{"formula": "Ge3SeS2", "sg": "P21/m", "xc": "HSE06+SOC", "intrinsic conductivity per unit relaxation time (σ/τ) at T = 600 K [×10¹⁸ per Ω m s]": 0.0011, "intrinsic conductivity per unit relaxation time (σ/τ) at T = 900 K [×10¹⁸ per Ω m s]": 0.035}
{"formula": "MgSrBaP2", "sg": "Cmc21", "xc": "r2SCAN+rVV10", "remark": "without LO-TO splitting", "highest optical phonon frequency at Γ [cm^-1]": 312}
{"formula": "Zn4OF6", "sg": "P42/nmc", "case": "electrons", "xc": "HSE06+SOC", "thermopower S with 1e+18 carriers/cm³ at 900 K [μV/K]": -521, "thermopower S with 1e+19 carriers/cm³ at 900 K [μV/K]": -325, "thermopower S with 1e+20 carriers/cm³ at 900 K [μV/K]": -145}
{"formula": "CuFeP2O7", "sg": "P1", "xc": "r2SCAN+U", "distance to the convex hull [meV/atom]": 20, "density [g/cm³]": 4.04}
{"formula": "CdCu2SiTe2S2", "sg": "C2", "xc": "r2SCAN", "vibrational frequency with the highest IR intensity [cm^-1]": 464, "integrated molar absorption coefficient of the strongest IR band [km/mol]": 554, "sum of infrared (IR) band intensities [km/mol]": 1950, "highest LO frequency of the IR-active modes [cm^-1]": 483}
{"formula": "CaSrSi", "sg": "Pnma", "xc": "r2SCAN", "rate of change of the top mode's frequency with pressure [cm-1/GPa]": 8.0, "Grüneisen parameter of the highest-frequency mode": 1.21, "minimum mode Grüneisen parameter for frequencies at or above 50 cm-1": 0.4, "K [GPa]": 37}
{"formula": "γ''-Ni3Nb", "sg": "I4/mmm", "case": "temperature: 300 K", "xc": "r2SCAN", "wavenumber below which vibrational modes carry 50% of the heat current [cm^-1]": 143, "wavenumber below which vibrational modes carry 90% of the heat current [cm^-1]": 206}
{"formula": "aluminum monoxycarbide (Al2CO)", "sg": "Pna21", "xc": "HSE06", "electronic contribution to the dielectric constant": 4.82, "optical index n": 2.20, "Δn": 0.050, "reflectance in the transparent region below the gap": 0.140, "electronic polarisability [Å³ per formula unit]": 5.95, "experiment": "Al2CO (hexagonal, P63mc): refractive index = 2.11 (at 589 nm, in the basal plane)"}
{"formula": "TbTlSe2", "sg": "R-3m", "case": "temperature: 300 K", "xc": "r2SCAN+rVV10", "cubic anharmonic force as a percentage of the harmonic force at classical thermal displacements": 21, "four-phonon scattering as a percentage of all scattering of heat-carrying phonons": 20, "percentage of κ_lat carried by phonon coherences": 4}
{"formula": "beta-lead dioxide", "sg": "P42/mnm", "case": "Pb 4f photoelectron line, reference: lead, in space group 225", "xc": "r2SCAN", "Fermi-referenced EB [eV]": 135.14, "shift in binding energy [eV]": -1.76, "core-level binding energy shift due to initial-state effects [eV]": -2.49, "screening contribution to the core-level shift [eV]": 0.74}
{"formula": "strontium zinc oxide (SrZnO2)", "sg": "R-3m", "xc": "r2SCAN", "remark": "without LO-TO splitting", "highest optical phonon frequency at Γ [cm^-1]": 769}
{"formula": "Au2SrGeSe2S2", "sg": "C2", "xc": "r2SCAN+rVV10", "remark": "has imaginary modes", "most imaginary phonon frequency [cm^-1]": -37, "maximum phonon frequency [cm^-1]": 376, "ωLO,max at Γ [cm^-1]": 376}
{"formula": "ZnBa2As2", "sg": "Ibam", "case": "electrons in the conduction band", "xc": "r2SCAN+SOC", "remark": "The undoped crystal's own electrons and holes change the coefficient by 10 μV/K or more up to 10¹⁹ per cm³ at 900 K, and the second set's often at heavier doping and lower temperature too. Those values hang on the gap, and on giving electrons and holes the same relaxation time. r2SCAN usually makes a gap too narrow. HSE06 gives these bands a gap of 1.11 eV", "thermopower S with 1e+18 carriers/cm³ at 900 K [μV/K]": -277, "thermopower S with 1e+19 carriers/cm³ at 900 K [μV/K]": -456, "thermopower S with 1e+20 carriers/cm³ at 900 K [μV/K]": -284, "thermopower S with 1e+21 carriers/cm³ at 900 K [μV/K]": -144}
{"formula": "VCaOS2", "sg": "C2/m", "xc": "r2SCAN", "maximum phonon frequency [cm^-1]": 712, "phonon band center [cm^-1]": 251, "Debye temperature from the first moment of the phonon density of states [K]": 481, "largest gap in the vibrational density of states (VDOS) [cm^-1]": 166, "ZPVE [meV/atom]": 46.6, "gravimetric heat capacity at constant volume (298 K) [kJ/(kg K)]": 0.634}
{"formula": "GeSi", "sg": "P-6m2", "xc": "r2SCAN", "average energy of the polar longitudinal-optic modes [meV]": 41}
{"formula": "Ag4Au4In", "sg": "I4/mmm", "xc": "r2SCAN", "linear strain along a (%) per 1% increase in volume": 0.38, "relative change in cell parameter c (%) for a relative volume change of 1%": 0.23}
{"formula": "NbTaMgO6", "sg": "P21212", "case": "temperature: 600 K", "xc": "r2SCAN", "κph [W/(m K)]": 3.1, "phonon thermal conductivity of the isotopically pure crystal [W/(m K)]": 3.1, "κ_lat (grain size 100 nm) [W/(m K)]": 2.5, "lattice thermal diffusivity αL [mm²/s]": 0.93, "isochoric heat capacity Cv [MJ/(m³ K)]": 3.34, "Cv-weighted anharmonic phonon linewidth as % of frequency": 3.6}
{"formula": "Sr2ZnSn3", "sg": "P63/mmc", "xc": "PBEsol+SOC", "ħω_p,a [eV]": 1.6, "ħω_p,c [eV]": 1.2}
{"formula": "InRbTe2", "sg": "I4/mcm", "xc": "r2SCAN+rVV10", "maximum phonon frequency [cm^-1]": 190, "phonon band center [cm^-1]": 93, "Debye temperature from the first moment of the phonon density of states [K]": 179, "largest gap in the vibrational density of states (VDOS) [cm^-1]": 8, "ZPVE [meV/atom]": 17.3, "gravimetric heat capacity at constant volume (298 K) [kJ/(kg K)]": 0.215}
{"formula": "SrAuScTe3", "sg": "P21/m", "case": "holes", "xc": "r2SCAN+SOC", "remark": "The undoped crystal's own electrons and holes change the coefficient by 10 μV/K or more up to 10¹⁹ per cm³ at 600 K and up to 10¹⁹ at 900 K, and the second set's often at heavier doping and lower temperature too. Those values hang on the gap, and on giving electrons and holes the same relaxation time. r2SCAN usually makes a gap too narrow. HSE06 gives these bands a gap of 0.57 eV", "maximum power factor divided by relaxation time at room temperature [×10¹⁰ W/(m K² s)]": 3.3, "maximum power factor divided by relaxation time at 600 K [×10¹⁰ W/(m K² s)]": 8.7, "maximum power factor divided by relaxation time at 900 K [×10¹⁰ W/(m K² s)]": 14}
{"formula": "Au12Ag6Sb", "sg": "R-3", "case": "Sb 3d photoelectron line, reference: antimony, in space group 166", "xc": "r2SCAN", "Fermi-referenced EB [eV]": 528.15, "shift in binding energy [eV]": -0.05, "core-level binding energy shift due to initial-state effects [eV]": 0.01, "screening contribution to the core-level shift [eV]": -0.06}
{"formula": "Ti2Ge3Si", "sg": "C2221", "case": "temperature: 300 K", "xc": "r2SCAN", "wavenumber below which vibrational modes carry 50% of the heat current [cm^-1]": 62, "wavenumber below which vibrational modes carry 90% of the heat current [cm^-1]": 146}
{"formula": "thortveitite (scandium disilicate)", "case": "holes", "xc": "HSE06+SOC", "thermopower S with 1e+18 carriers/cm³ at 900 K [μV/K]": 855, "thermopower S with 1e+19 carriers/cm³ at 900 K [μV/K]": 656, "thermopower S with 1e+20 carriers/cm³ at 900 K [μV/K]": 458, "thermopower S with 1e+21 carriers/cm³ at 900 K [μV/K]": 263}
{"formula": "low-temperature libethenite (copper hydroxyphosphate)", "xc": "r2SCAN", "Cu RMS displacement per axis at 298 K [Å]": 0.103, "H RMS displacement per axis at 298 K [Å]": 0.164, "P RMS displacement per axis at 298 K [Å]": 0.077, "O RMS displacement per axis at 298 K [Å]": 0.105}
{"formula": "In2SiTe6", "sg": "C2/c", "xc": "r2SCAN+SOC", "remark": "The undoped crystal's own electrons and holes change the coefficient by 10 μV/K or more up to 10¹⁹ per cm³ at 900 K, and the second set's often at heavier doping and lower temperature too. Those values, of which some even have their sign reversed, hang on the gap, and on giving electrons and holes the same relaxation time. r2SCAN usually makes a gap too narrow. HSE06 gives these bands a gap of 1.22 eV", "intrinsic thermopower along the most conductive direction at 600 K [μV/K]": -659, "intrinsic thermopower along the most conductive direction at 900 K [μV/K]": -448, "intrinsic thermopower along the second most conductive direction at 600 K [μV/K]": 43, "intrinsic thermopower along the second most conductive direction at 900 K [μV/K]": 104, "intrinsic thermopower along the third most conductive direction at 600 K [μV/K]": 242, "intrinsic thermopower along the third most conductive direction at 900 K [μV/K]": 168}
{"formula": "TaMnFeGe", "sg": "F-43m", "case": "at 300 K", "xc": "r2SCAN", "median free path of the heat carriers [nm]": 50, "median heat-carrier speed [km/s]": 3.0, "median lifetime of the phonons responsible for heat conduction [ps]": 16}
{"formula": "Cu2ZnSiTe3S", "sg": "Cm", "xc": "r2SCAN", "volume per atom [Å³ per atom]": 24.2}
{"formula": "α-mercurous molybdate", "sg": "C2/c", "xc": "r2SCAN and r2SCAN+rVV10", "highest LO frequency of the IR-active modes [cm^-1]": 900}
{"formula": "AlNb4C3 MAX phase", "xc": "r2SCAN", "remark": "without LO-TO splitting", "highest optical phonon frequency at Γ [cm^-1]": 663}
{"formula": "GaMg2", "sg": "P-62c", "xc": "r2SCAN", "TCR at room temperature [% per K]": 0.35, "electrical resistivity at 77 K [μΩ-cm]": 6.0, "ρ_wire (8 nm, 300 K, best of three axes) [μΩ-cm]": 38, "300 K current-weighted mean free path of conduction electrons [nm]": 7.1, "transport relaxation time τtr (Drude model, 300 K) [fs]": 8.7, "electronic contribution to the thermal conductivity at room temperature (Wiedemann–Franz law) [W/(m K)]": 23}
{"formula": "ZrMnSr2S5", "sg": "Cmc21", "xc": "r2SCAN and PBEsol+U", "maximum TSM electromechanical coupling k² [%]": 3.5, "maximum effective transverse piezoelectric stress constant of a clamped thin film [C/m²]": 0.36, "largest energy harvesting figure of merit e31,f²/ε [GPa]": 0.8}
{"formula": "Sn2SiF8", "sg": "C2/m", "case": "holes", "xc": "r2SCAN+SOC", "thermopower S with 1e+18 carriers/cm³ at 900 K [μV/K]": 803, "thermopower S with 1e+19 carriers/cm³ at 900 K [μV/K]": 605, "thermopower S with 1e+20 carriers/cm³ at 900 K [μV/K]": 406, "thermopower S with 1e+21 carriers/cm³ at 900 K [μV/K]": 204}